Relaxed structures from a DFT study of interstitial H in amorphous In-W-Zn oxide (In:W:Zn = 3:1:2)

They can include metastable forms and reference structures, such as a clean host or a free molecule. Learned potentials proposed many of the starting structures, and made any amorphous part.

A periodic cell (HIn30O95W10Zn20, charge -1), relaxed in HSE06:
156
Lattice="12.5605 0 0 0 12.5605 0 0 0 12.5605" pbc="T T T"
Zn 4.75 4.93 0.056
O 11.446 7.266 0.267
In 4.508 10.946 0.279
In 1.574 4.758 0.48
O 4.8 1.07 0.561
O 6.497 11.798 0.613
Zn 2.69 8.108 0.672
O 0.977 9.277 0.682
In 10.842 4.722 0.834
O 6.565 4.502 0.908
O 12.084 0.311 1.011
In 8.052 2.972 0.994
O 9.797 11.677 1.341
O 2.147 6.522 1.446
Zn 5.759 7.888 1.387
W 11.877 8.587 1.399
O 3.573 4.262 1.479
O 7.596 7.295 1.458
O 4.179 9.149 1.481
In 3.249 2.149 1.591
In 1.291 11.455 1.657
O 10.162 2.901 1.839
O 7.595 1.152 1.885
W 5.99 0.313 2.073
O 0.312 4.129 2.08
O 10.207 8.923 2.087
O 9.918 5.694 2.397
O 4.75 11.491 2.441
O 2.175 0.568 2.457
Zn 11.133 1.306 2.477
O 12.207 10.42 2.535
O 12.454 7.559 2.672
O 5.168 6.603 2.76
O 5.032 1.753 2.868
In 6.476 5.008 2.984
In 3.277 5.841 3.032
In 8.914 7.532 3.051
O 7.761 3.406 3.159
O 2.316 10.411 3.214
In 10.12 10.806 3.262
O 5.925 9.221 3.495
W 4.043 9.773 3.542
O 2.454 2.934 3.646
In 9.73 4.077 3.645
O 10.061 0.329 3.828
O 12.505 2.069 3.751
W 0.677 3.74 3.819
O 6.799 12.358 3.774
O 1.551 5.428 4.088
O 3.527 8.188 4.086
O 8.686 9.52 4.187
In 8.202 1.368 4.335
O 7.519 6.343 4.317
O 4.758 4.664 4.398
In 1.856 0.916 4.468
O 11.677 4.551 4.457
Zn 5.821 7.508 4.472
Zn 7.038 10.515 4.467
In 4.454 2.67 4.619
In 12.254 6.63 4.581
In 0.576 10.227 4.615
O 10.206 7.162 4.827
O 4.363 10.712 5.015
O 0.723 8.299 5.133
O 11.071 10.509 5.145
O 0.459 12.224 5.091
O 9.393 2.865 5.227
O 6.364 2.354 5.543
Zn 11.118 0.018 5.617
O 3.583 1.15 5.655
O 1.159 3.397 5.822
Zn 8.643 6.255 5.905
In 9.927 8.973 6.011
O 8.48 0.141 6.124
Zn 4.785 5.392 6.226
Zn 4.703 12.137 6.247
O 5.291 7.29 6.354
O 2.037 10.388 6.518
O 6.844 10.543 6.482
O 0.214 5.883 6.643
O 2.846 5.408 6.779
Zn 0.803 7.948 6.962
O 8.361 7.863 6.951
In 10.146 3.075 7.147
O 10.893 1.127 7.175
O 6.237 0.43 7.34
O 5.813 4.203 7.341
W 1.403 4.465 7.281
O 9.504 5.147 7.256
W 6.404 2.27 7.383
O 11.383 8.143 7.364
O 9.528 10.647 7.371
W 8.089 11.624 7.487
Zn 3.777 7.635 7.618
In 6.584 8.633 7.566
Zn 11.159 6.234 7.718
O 1.459 0.501 7.793
O 8.01 2.576 7.934
O 12.13 3.521 7.87
O 3.769 12.002 7.949
W 1.752 11.283 7.994
O 2.471 3.215 8.237
Zn 3.311 1.373 8.347
O 2.06 7.967 8.29
Zn 12.486 1.551 8.387
O 0.117 10.757 8.422
O 4.804 9.097 8.519
O 5.208 2.303 8.799
Zn 11.641 9.232 8.91
O 7.413 10.203 8.945
O 8.429 0.024 9.039
O 0.975 5.181 9.058
Zn 8.847 5.571 9.068
O 4.288 6.388 9.227
Zn 10.198 0.836 9.277
In 5.473 4.73 9.36
H 11.722 0.362 9.504
In 4.761 10.951 9.459
O 10.047 2.876 9.575
O 10.696 5.902 9.625
O 9.87 9.297 9.647
O 2.464 10.756 9.644
O 6.946 7.833 9.686
In 11.809 4.034 10.001
In 1.798 6.864 10.02
O 7.419 4.911 10.113
O 0.584 2.356 10.222
W 8.262 9.038 10.299
O 3.162 1.326 10.365
In 2.465 3.403 10.414
O 0.069 8.302 10.358
O 5.815 12.424 10.442
In 4.853 7.934 10.54
Zn 8.49 3.253 10.624
O 4.677 3.722 11.017
Zn 10.961 7.306 10.957
In 5.185 1.692 11.102
In 1.296 9.902 11.19
O 5.085 9.875 11.219
O 2.484 5.291 11.271
O 8.893 7.516 11.269
O 2.773 8.267 11.277
In 7.673 12.324 11.322
O 0.097 11.724 11.422
O 9.843 12.529 11.376
In 1.409 0.805 11.482
O 7.438 1.927 11.626
O 8.025 10.215 11.586
O 12.244 4.686 11.959
O 5.54 6.738 12.159
O 9.055 4.419 12.271
In 7.635 6.075 12.287
O 11.131 9.958 12.426
O 1.976 2.557 12.55
O 2.508 11.526 12.484
W 10.957 11.729 12.548

A periodic cell (HIn30O95W10Zn20, charge +1), relaxed in r2SCAN:
156
Lattice="12.5605 0 0 0 12.5605 0 0 0 12.5605" pbc="T T T"
Zn 4.659 4.843 0.056
O 11.187 7.298 0.094
In 4.925 10.556 0.064
In 1.523 4.957 0.482
O 4.86 1.19 0.626
Zn 2.807 8.083 0.591
O 0.931 9.085 0.566
O 6.545 11.765 0.66
H 3.014 0.067 0.755
O 11.941 0.662 0.798
In 10.781 4.737 0.812
O 6.464 4.323 0.902
In 8.027 2.891 1.014
O 2.241 0.482 1.195
W 11.733 8.585 1.226
O 9.76 11.822 1.169
Zn 5.747 7.702 1.356
In 1.399 11.087 1.364
O 2.107 6.643 1.524
O 4.323 9.026 1.48
In 3.277 2.345 1.62
O 3.55 4.396 1.592
O 7.495 6.919 1.635
O 10.085 2.926 1.828
O 7.528 1.142 2.008
O 0.286 4.086 2.024
O 10.074 8.992 1.958
W 5.899 0.266 2.099
Zn 11.01 1.31 2.421
O 9.969 5.69 2.438
O 12.155 10.492 2.351
O 4.718 11.422 2.429
O 12.282 7.54 2.519
In 6.513 5.057 2.934
O 5.146 6.623 2.87
O 4.84 1.62 2.97
In 8.943 7.505 3.048
In 3.235 5.959 3.138
In 10.058 10.845 3.137
O 7.755 3.419 3.231
O 2.294 10.507 3.155
W 4.04 9.794 3.566
O 2.321 2.653 3.662
W 0.606 3.66 3.748
In 9.733 4.052 3.699
O 5.882 9.254 3.65
O 9.982 0.317 3.788
O 12.248 2.119 3.767
O 6.702 12.342 3.85
O 1.513 5.36 4.112
O 3.413 8.216 4.056
O 8.693 9.524 4.135
In 8.135 1.366 4.327
O 4.726 4.641 4.407
O 7.552 6.333 4.354
O 11.678 4.573 4.467
In 12.28 6.644 4.464
Zn 5.91 7.492 4.498
In 0.533 10.356 4.467
Zn 7.086 10.538 4.473
In 4.41 2.671 4.66
O 10.255 7.185 4.807
O 0.625 8.396 5.03
O 0.361 12.373 5.002
O 11.041 10.598 5.077
O 4.207 10.74 5.077
O 9.467 2.756 5.282
In 1.658 1.225 5.467
O 6.374 2.232 5.534
Zn 10.966 0.026 5.651
O 1.115 3.249 5.874
Zn 8.704 6.22 5.863
In 9.979 9.011 5.948
O 3.67 1.319 6.015
O 8.61 0.076 6.18
Zn 4.793 5.331 6.223
O 5.327 7.212 6.333
Zn 4.704 12.135 6.258
O 6.935 10.477 6.465
O 0.161 5.891 6.642
O 1.791 10.37 6.616
O 2.823 5.339 6.742
O 8.465 7.865 6.854
Zn 0.775 8.126 6.88
In 10.057 3.117 7.229
O 5.678 4.019 7.327
W 1.317 4.536 7.276
O 9.421 5.199 7.312
O 6.239 0.29 7.354
W 6.359 2.162 7.375
O 11.415 8.254 7.399
O 10.957 1.045 7.467
Zn 3.799 7.575 7.5
In 6.672 8.539 7.515
O 9.606 10.587 7.545
W 8.118 11.548 7.531
O 1.442 0.561 7.676
Zn 11.051 6.342 7.699
O 7.969 2.499 7.917
O 12.034 3.596 7.874
O 3.734 11.993 7.97
O 2.091 7.882 8.126
W 1.759 11.306 8.087
O 2.34 3.182 8.286
Zn 3.315 1.405 8.414
Zn 0.034 1.741 8.387
O 4.85 8.95 8.49
O 0.118 10.963 8.761
O 5.213 2.139 8.892
Zn 11.487 9.433 8.911
Zn 8.563 6.034 9.008
O 7.287 10.202 8.955
O 8.321 0.01 9.092
O 0.952 5.176 9.068
O 4.279 6.255 9.112
Zn 10.072 0.898 9.238
In 4.955 10.816 9.316
In 5.423 4.564 9.366
O 7.235 7.591 9.388
O 2.631 10.56 9.542
O 9.994 2.858 9.554
O 10.532 5.99 9.615
O 9.807 8.894 9.833
In 1.887 6.894 9.922
In 11.663 4.139 10.005
O 7.356 4.889 10.11
O 0.193 8.364 10.219
O 0.326 2.316 10.252
O 2.941 1.328 10.449
In 2.357 3.463 10.42
In 4.978 7.713 10.428
W 8.12 9.058 10.472
Zn 8.431 3.298 10.565
Zn 11.13 7.406 10.75
O 5.577 12.176 10.717
O 10.235 0.034 11.03
O 4.572 3.646 11.037
In 4.986 1.581 11.11
O 5.892 9.448 11.116
In 1.474 9.841 11.122
O 2.989 8.228 11.201
O 2.487 5.384 11.259
In 7.63 12.417 11.271
O 8.368 10.543 11.456
O 7.429 1.898 11.582
O 8.273 7.786 11.712
In 1.137 1.1 11.817
O 0.42 11.666 11.79
O 12.2 4.796 11.929
O 9.015 4.364 12.241
O 5.477 6.59 12.161
In 7.519 5.881 12.298
O 11.156 10.02 12.317
O 2.922 10.898 12.416
O 1.965 2.887 12.546
W 11.012 11.824 12.454

A periodic cell (HIn30O95W10Zn20, charge +1), relaxed in HSE06:
156
Lattice="12.5605 0 0 0 12.5605 0 0 0 12.5605" pbc="T T T"
Zn 4.704 4.807 0.07
O 11.204 7.314 0.107
In 4.914 10.52 0.125
In 1.516 4.933 0.458
O 4.845 1.196 0.622
Zn 2.795 8.062 0.601
O 0.941 9.082 0.573
O 6.51 11.771 0.635
H 2.996 0.06 0.722
O 11.937 0.678 0.77
In 10.766 4.739 0.814
O 6.496 4.347 0.938
In 8.032 2.899 1.005
O 2.232 0.47 1.174
W 11.745 8.592 1.236
O 9.79 11.823 1.163
Zn 5.739 7.678 1.393
In 1.421 11.073 1.367
O 2.126 6.59 1.506
O 4.311 9 1.504
In 3.256 2.321 1.624
O 3.569 4.354 1.582
O 7.508 6.956 1.644
O 10.081 2.934 1.819
O 7.495 1.148 1.951
O 0.319 4.068 2.028
O 10.101 8.99 1.973
W 5.899 0.271 2.083
O 12.173 10.495 2.344
Zn 11.007 1.313 2.406
O 9.957 5.68 2.436
O 4.744 11.407 2.423
O 12.298 7.547 2.514
O 5.142 6.585 2.895
O 4.82 1.588 2.963
In 6.522 5.031 2.972
In 3.243 5.891 3.11
In 8.953 7.508 3.052
In 10.062 10.856 3.131
O 7.766 3.39 3.236
O 2.307 10.513 3.157
W 4.044 9.795 3.58
O 2.316 2.644 3.667
W 0.607 3.659 3.746
In 9.74 4.04 3.687
O 5.876 9.251 3.666
O 9.973 0.326 3.783
O 12.251 2.129 3.763
O 6.729 12.36 3.813
O 1.525 5.348 4.107
O 3.419 8.238 4.07
O 8.703 9.547 4.115
In 8.14 1.375 4.346
O 7.563 6.319 4.345
O 4.735 4.598 4.415
O 11.685 4.587 4.43
In 0.533 10.362 4.449
In 12.29 6.653 4.454
Zn 5.914 7.483 4.507
Zn 7.087 10.546 4.472
In 4.415 2.635 4.652
O 10.268 7.202 4.794
O 0.615 8.41 5.02
O 0.383 12.369 5.004
O 11.05 10.604 5.056
O 4.206 10.746 5.075
O 9.46 2.783 5.29
In 1.651 1.238 5.467
Zn 10.989 0.032 5.645
O 6.362 2.237 5.554
O 1.089 3.249 5.872
Zn 8.71 6.249 5.868
In 9.991 9.025 5.929
O 3.652 1.312 6.009
O 8.578 0.094 6.186
Zn 4.794 5.317 6.224
O 5.338 7.197 6.344
Zn 4.688 12.128 6.29
O 6.912 10.503 6.476
O 0.158 5.886 6.61
O 1.782 10.373 6.646
O 2.813 5.296 6.756
O 8.445 7.918 6.793
Zn 0.779 8.131 6.868
In 10.047 3.128 7.236
O 5.689 4.028 7.35
W 1.294 4.543 7.271
O 9.418 5.215 7.319
O 6.23 0.311 7.366
W 6.352 2.17 7.388
O 11.415 8.26 7.392
O 10.954 1.067 7.465
Zn 3.825 7.585 7.522
In 6.676 8.555 7.518
O 9.581 10.608 7.508
W 8.105 11.561 7.523
O 1.437 0.551 7.674
Zn 11.06 6.343 7.701
O 7.953 2.505 7.926
O 12.015 3.614 7.873
O 3.719 11.983 7.997
O 2.097 7.85 8.109
W 1.76 11.312 8.099
O 2.279 3.171 8.292
Zn 3.303 1.411 8.406
Zn 0.042 1.766 8.377
O 4.87 8.961 8.497
O 0.133 10.972 8.777
O 5.19 2.151 8.877
Zn 11.525 9.418 8.915
O 0.924 5.204 9.031
Zn 8.571 6.019 9.029
O 7.313 10.189 8.955
O 8.322 0.002 9.085
O 4.307 6.264 9.141
Zn 10.064 0.905 9.237
In 5.434 4.571 9.379
O 7.267 7.61 9.369
In 4.909 10.799 9.371
O 9.995 2.87 9.556
O 10.547 5.992 9.622
O 2.62 10.553 9.555
O 9.828 8.907 9.846
In 1.894 6.89 9.906
In 11.66 4.141 10.005
O 7.352 4.895 10.122
O 0.213 8.362 10.224
O 0.314 2.326 10.26
O 2.916 1.329 10.449
In 2.346 3.44 10.414
W 8.146 9.077 10.439
In 4.981 7.716 10.454
Zn 8.434 3.309 10.579
O 5.591 12.231 10.653
Zn 11.151 7.401 10.762
O 4.575 3.637 11.032
O 10.285 12.557 11.017
In 4.938 1.573 11.109
O 5.817 9.491 11.103
In 1.488 9.828 11.137
O 2.433 5.352 11.22
O 2.981 8.2 11.204
In 7.599 12.423 11.259
O 8.344 10.555 11.43
O 7.482 1.894 11.601
O 8.236 7.816 11.689
In 1.098 1.113 11.827
O 0.435 11.66 11.814
O 12.177 4.779 11.941
O 5.485 6.584 12.172
O 9.005 4.396 12.255
In 7.531 5.916 12.331
O 11.175 10.018 12.331
O 2.932 10.879 12.426
O 1.963 2.874 12.546
W 11.034 11.816 12.45

A periodic cell (HIn30O95W10Zn20, charge +1), relaxed in r2SCAN:
156
Lattice="12.5605 0 0 0 12.5605 0 0 0 12.5605" pbc="T T T"
Zn 4.635 4.819 0.021
In 4.957 10.587 0.012
O 11.311 7.305 0.288
In 1.534 4.938 0.539
O 4.898 1.19 0.639
Zn 2.817 8.079 0.635
O 1.032 9.17 0.626
O 11.821 0.798 0.734
O 6.556 11.786 0.683
O 6.472 4.294 0.864
In 10.803 4.715 0.889
In 8.016 2.851 1.046
O 9.787 11.81 1.214
Zn 5.772 7.705 1.303
W 11.846 8.669 1.329
In 1.584 11.243 1.397
O 4.344 9.053 1.465
In 3.273 2.249 1.557
O 3.552 4.333 1.554
O 2.129 6.628 1.553
O 7.525 6.911 1.628
O 10.069 2.945 1.924
O 10.151 9.023 2.026
W 5.892 0.255 2.135
O 2.03 0.602 2.095
O 7.556 1.116 2.088
O 0.216 4.193 2.079
O 12.212 10.583 2.341
Zn 11.031 1.338 2.464
O 9.995 5.719 2.497
O 4.742 11.419 2.49
O 12.409 7.683 2.661
O 5.168 6.613 2.823
In 6.535 5.078 2.89
O 4.857 1.626 2.991
In 3.275 5.904 3.137
In 8.96 7.542 3.064
O 2.332 10.431 3.187
In 10.103 10.862 3.193
O 7.702 3.421 3.252
W 4.074 9.706 3.55
O 2.39 2.882 3.625
O 5.931 9.198 3.62
O 12.454 2.056 3.691
W 0.588 3.741 3.83
In 9.644 4.1 3.751
O 10.054 0.339 3.862
O 6.689 12.332 3.914
O 3.459 8.126 4.043
O 1.513 5.412 4.119
In 1.814 0.855 4.183
O 8.722 9.523 4.172
In 8.139 1.333 4.368
O 7.581 6.328 4.36
O 11.631 4.541 4.526
O 4.746 4.681 4.454
In 12.274 6.669 4.53
Zn 5.912 7.452 4.511
In 0.554 10.272 4.484
Zn 7.091 10.507 4.479
In 4.379 2.71 4.665
O 10.264 7.191 4.864
O 0.695 8.353 5.114
O 4.243 10.607 5.087
O 11.076 10.57 5.114
O 0.485 12.26 5.092
O 9.382 2.795 5.326
O 6.265 2.194 5.638
Zn 11.115 0.008 5.68
O 3.471 1.154 5.694
O 1.093 3.367 5.85
Zn 8.704 6.223 5.898
In 9.993 9.016 6.023
Zn 4.689 12.127 6.112
O 8.519 0.127 6.215
Zn 4.823 5.323 6.287
O 5.356 7.209 6.373
O 6.942 10.435 6.468
O 0.169 5.905 6.697
O 1.692 10.293 6.714
O 2.855 5.321 6.793
O 8.492 7.84 6.928
Zn 0.789 8.213 6.979
W 1.314 4.536 7.24
In 9.991 3.094 7.277
O 6.18 0.201 7.397
O 10.944 1.036 7.449
O 5.625 3.986 7.441
O 9.407 5.194 7.365
W 6.277 2.1 7.47
Zn 3.825 7.617 7.516
O 11.434 8.244 7.474
O 9.578 10.612 7.512
W 8.087 11.548 7.543
In 6.704 8.546 7.573
Zn 3.162 1.412 7.741
Zn 11.04 6.344 7.734
O 3.678 11.97 7.82
O 1.354 0.436 7.934
O 12.001 3.608 7.869
O 7.87 2.477 8.062
O 2.128 7.877 8.188
W 1.733 11.234 8.193
Zn 0.06 1.781 8.271
O 2.311 3.075 8.271
O 4.873 8.971 8.551
O 5.003 1.965 8.835
O 7.223 10.261 8.986
O 0.199 10.73 9.036
O 8.325 0.004 9.119
O 1.03 5.092 9.137
Zn 8.582 6.077 9.06
In 5.014 10.954 9.1
Zn 10.103 0.823 9.228
O 4.266 6.288 9.176
Zn 11.524 9.2 9.151
In 5.435 4.628 9.436
O 7.222 7.584 9.451
O 10.003 2.792 9.573
O 2.76 10.615 9.62
O 10.564 5.967 9.655
O 9.696 9.012 9.74
In 11.653 4.094 9.981
In 2.009 6.848 9.957
O 0.376 2.348 10.233
O 7.382 4.87 10.152
In 2.298 3.513 10.363
O 0.27 8.2 10.373
In 5.021 7.776 10.457
Zn 8.434 3.246 10.582
W 8.129 9.027 10.577
O 5.564 12.089 10.732
O 2.889 0.882 10.917
O 4.477 3.544 10.963
Zn 11.475 6.948 11.012
O 10.287 12.516 11.018
In 5.007 1.52 11.11
In 1.514 9.846 11.155
H 3 12.501 11.184
O 2.551 5.365 11.346
O 3.047 8.257 11.253
O 6.091 9.314 11.332
In 7.644 12.359 11.261
O 7.395 1.849 11.567
O 8.424 10.52 11.556
O 8.485 7.687 11.707
In 0.896 1.203 11.915
O 12.165 4.918 11.897
O 0.455 11.695 11.962
O 5.508 6.532 12.13
O 9.054 4.3 12.278
In 7.562 5.853 12.298
O 11.207 9.994 12.326
O 2.974 11.041 12.371
O 1.933 2.87 12.523
W 11.018 11.785 12.484

A periodic cell (HIn30O95W10Zn20, charge +1), relaxed in HSE06:
156
Lattice="12.5605 0 0 0 12.5605 0 0 0 12.5605" pbc="T T T"
Zn 4.685 4.779 0.032
In 4.934 10.559 0.102
O 11.291 7.313 0.295
In 1.55 4.908 0.53
O 4.875 1.203 0.621
Zn 2.799 8.052 0.645
O 1.024 9.161 0.627
O 11.81 0.809 0.714
O 6.521 11.796 0.659
O 6.507 4.32 0.881
In 10.808 4.751 0.892
In 8.049 2.87 1.022
O 9.801 11.808 1.191
W 11.843 8.668 1.325
Zn 5.766 7.673 1.357
In 1.58 11.248 1.404
O 3.557 4.291 1.536
O 4.341 9.019 1.482
In 3.249 2.22 1.56
O 2.15 6.579 1.556
O 7.537 6.921 1.656
O 10.083 2.969 1.9
O 7.517 1.14 2.04
O 10.167 9.024 2.034
W 5.897 0.267 2.119
O 2.023 0.591 2.128
O 0.248 4.173 2.079
O 12.218 10.576 2.341
Zn 11.035 1.353 2.447
O 10 5.72 2.509
O 4.772 11.402 2.477
O 12.412 7.685 2.646
In 6.57 5.066 2.908
O 5.168 6.565 2.852
O 4.835 1.594 2.98
In 3.287 5.833 3.123
In 8.977 7.545 3.076
O 7.731 3.406 3.244
O 2.342 10.416 3.168
In 10.094 10.874 3.177
O 2.388 2.869 3.644
O 5.92 9.193 3.632
W 4.073 9.706 3.563
O 12.454 2.069 3.708
In 9.665 4.088 3.734
O 10.045 0.349 3.837
W 0.592 3.742 3.827
O 6.728 12.342 3.863
O 3.469 8.139 4.049
O 1.523 5.402 4.118
O 8.727 9.538 4.146
In 1.817 0.858 4.202
In 8.151 1.342 4.368
O 4.74 4.629 4.45
O 7.601 6.316 4.356
In 0.538 10.276 4.443
O 11.647 4.557 4.498
In 12.294 6.685 4.522
Zn 5.92 7.439 4.512
Zn 7.09 10.512 4.469
In 4.388 2.665 4.659
O 10.291 7.213 4.861
O 0.685 8.381 5.108
O 4.226 10.613 5.082
O 11.071 10.582 5.088
O 0.502 12.243 5.081
O 9.386 2.816 5.326
O 6.272 2.22 5.637
Zn 11.128 0.012 5.673
O 3.476 1.132 5.713
O 1.073 3.38 5.848
Zn 8.721 6.25 5.902
In 10.006 9.037 6.008
O 8.519 0.133 6.202
Zn 4.675 12.07 6.203
Zn 4.824 5.295 6.271
O 5.364 7.177 6.363
O 6.92 10.463 6.466
O 0.165 5.91 6.683
O 2.844 5.281 6.802
O 1.685 10.305 6.78
O 8.482 7.892 6.868
Zn 0.791 8.246 6.975
W 1.291 4.545 7.23
In 9.994 3.109 7.274
O 6.198 0.235 7.373
O 10.956 1.056 7.443
O 9.408 5.212 7.371
W 6.27 2.107 7.459
O 5.648 4.001 7.452
Zn 3.836 7.587 7.52
O 11.435 8.273 7.481
In 6.697 8.546 7.539
O 9.552 10.632 7.483
W 8.073 11.569 7.522
Zn 3.162 1.418 7.733
Zn 11.045 6.366 7.743
O 11.994 3.625 7.86
O 3.712 11.91 7.915
O 1.381 0.417 7.967
O 7.846 2.477 8.069
O 2.126 7.819 8.164
W 1.8 11.233 8.244
Zn 0.082 1.793 8.251
O 2.248 3.067 8.272
O 4.888 8.929 8.516
O 4.945 1.975 8.769
O 7.247 10.234 8.961
O 1.012 5.106 9.123
Zn 8.576 6.069 9.073
O 0.292 10.722 9.133
O 8.323 12.555 9.1
Zn 10.089 0.833 9.217
O 4.279 6.265 9.206
Zn 11.568 9.21 9.165
In 5.004 10.826 9.278
In 5.446 4.614 9.436
O 7.241 7.606 9.412
O 10.008 2.812 9.551
O 10.57 5.969 9.662
O 2.8 10.542 9.669
O 9.723 9.017 9.773
In 2.009 6.851 9.95
In 11.645 4.104 9.968
O 0.361 2.369 10.233
O 7.37 4.883 10.169
In 2.254 3.552 10.336
O 0.284 8.182 10.383
In 5.013 7.752 10.47
W 8.125 9.092 10.495
Zn 8.474 3.295 10.602
O 5.61 12.214 10.662
O 2.8 0.761 10.941
O 4.459 3.522 10.938
Zn 11.514 6.92 11.025
O 10.36 12.478 10.99
In 4.822 1.485 11.085
O 5.905 9.475 11.159
In 1.515 9.827 11.171
O 2.519 5.357 11.33
O 3.033 8.22 11.265
H 2.925 12.415 11.319
In 7.617 12.429 11.282
O 8.356 10.569 11.49
O 7.59 1.883 11.65
O 8.311 7.799 11.704
In 0.851 1.217 11.896
O 12.165 4.914 11.901
O 0.465 11.694 12.011
O 5.511 6.545 12.15
O 9.071 4.391 12.288
In 7.571 5.901 12.32
O 11.214 9.992 12.336
O 2.974 11.035 12.395
O 1.944 2.844 12.499
W 11.038 11.778 12.476

A periodic cell (HIn30O95W10Zn20, charge +1), relaxed in r2SCAN:
156
Lattice="12.5605 0 0 0 12.5605 0 0 0 12.5605" pbc="T T T"
Zn 4.707 4.981 0.041
In 4.422 11.12 0.219
O 11.44 7.225 0.29
O 4.701 0.92 0.536
In 1.583 4.785 0.473
Zn 2.707 8.127 0.676
O 0.965 9.271 0.743
In 10.86 4.765 0.842
O 6.469 11.685 0.754
O 12.061 0.277 0.948
O 6.548 4.507 0.919
In 8.078 2.996 1.042
O 9.695 11.688 1.155
O 7.581 7.364 1.414
Zn 5.748 7.965 1.403
W 11.852 8.569 1.425
O 4.155 9.247 1.42
O 3.554 4.265 1.468
O 2.117 6.557 1.456
In 3.211 2.14 1.57
In 1.244 11.457 1.72
O 10.173 2.911 1.843
O 7.559 1.126 1.871
O 10.154 8.939 2.031
O 0.28 4.181 2.068
W 5.953 0.286 2.187
O 9.883 5.686 2.417
O 2.123 0.585 2.502
Zn 11.135 1.312 2.455
O 4.647 11.53 2.523
O 12.141 10.432 2.559
O 5.177 6.603 2.722
O 12.416 7.558 2.722
O 5.025 1.8 2.841
In 6.446 4.969 3.001
In 3.265 5.895 3.046
In 8.881 7.517 3.037
O 7.782 3.373 3.225
In 10.052 10.813 3.196
O 2.254 10.429 3.294
O 5.893 9.205 3.434
W 3.997 9.776 3.529
O 2.445 2.945 3.635
O 10.037 0.309 3.739
O 12.483 2.079 3.714
In 9.76 4.069 3.695
W 0.68 3.756 3.797
O 6.755 12.338 3.848
O 3.487 8.144 4.003
O 1.546 5.442 4.121
O 8.657 9.472 4.159
In 8.214 1.371 4.316
O 7.489 6.329 4.325
O 4.751 4.653 4.407
Zn 5.795 7.5 4.438
Zn 7.007 10.449 4.445
In 1.765 0.932 4.525
O 11.69 4.553 4.506
In 4.404 2.656 4.64
In 12.25 6.633 4.623
In 0.495 10.259 4.653
O 10.182 7.124 4.832
O 10.985 10.511 5.133
O 4.375 10.63 5.055
O 0.698 8.323 5.175
O 0.341 12.265 5.196
O 9.517 2.755 5.253
O 6.349 2.322 5.54
O 3.555 1.106 5.685
Zn 10.978 12.492 5.726
O 1.186 3.328 5.827
Zn 8.631 6.196 5.886
In 9.901 8.923 5.997
O 8.673 0.108 6.051
Zn 4.833 5.363 6.231
Zn 4.684 12.106 6.225
O 5.281 7.269 6.323
O 6.916 10.47 6.429
O 2.064 10.417 6.465
O 0.255 5.876 6.689
O 2.898 5.376 6.787
O 8.399 7.756 7.04
Zn 0.787 7.966 7.001
In 10.133 3.018 7.205
O 9.5 5.098 7.234
O 6.269 0.329 7.266
W 1.435 4.446 7.257
W 6.403 2.222 7.383
O 5.801 4.155 7.392
O 11.363 8.105 7.366
O 9.605 10.577 7.396
W 8.165 11.583 7.413
O 10.954 0.987 7.52
In 6.605 8.566 7.536
Zn 3.778 7.669 7.569
Zn 11.146 6.195 7.703
O 1.514 0.416 7.814
O 12.106 3.526 7.842
O 8.023 2.532 7.936
W 1.857 11.209 8.006
O 3.831 11.885 8.035
O 2.447 3.127 8.232
Zn 0.099 1.648 8.269
O 2.081 8.027 8.29
Zn 3.358 1.319 8.364
O 4.83 9.132 8.461
O 0.218 10.667 8.458
O 5.206 2.153 8.781
O 8.398 0.014 8.912
Zn 11.579 9.22 8.891
O 7.378 10.229 8.905
Zn 8.823 5.588 9.011
O 1.032 5.091 9.093
O 4.247 6.452 9.216
In 5.382 11.053 9.229
Zn 10.055 0.89 9.326
In 5.467 4.814 9.387
O 10.044 2.841 9.625
O 10.679 5.847 9.602
O 6.916 7.886 9.748
O 9.857 9.438 9.689
O 2.403 10.667 9.811
In 11.816 4.003 10.001
In 1.845 6.824 9.992
O 0.494 2.198 10.148
O 7.43 4.962 10.123
H 3.3 10.413 10.225
O 0.005 8.221 10.316
O 3.186 1.307 10.37
In 2.451 3.372 10.406
W 8.283 9.019 10.361
In 4.786 8.043 10.529
O 6.014 12.472 10.559
Zn 8.505 3.319 10.68
O 4.714 3.72 11.003
Zn 10.999 7.184 10.97
O 4.655 10.111 10.99
In 5.217 1.7 11.127
O 9.874 0.003 11.176
In 1.067 9.827 11.242
O 0.002 11.758 11.214
O 2.561 5.269 11.279
O 8.959 7.528 11.279
O 2.696 8.257 11.289
In 1.431 0.749 11.477
O 7.893 10.189 11.621
O 7.499 1.972 11.723
In 7.738 12.364 11.692
O 12.261 4.704 11.929
O 5.5 6.8 12.132
O 9.064 4.47 12.281
In 7.602 6.092 12.294
O 11.199 9.964 12.384
W 10.962 11.745 12.434
O 1.932 2.564 12.506
O 2.353 11.571 12.5
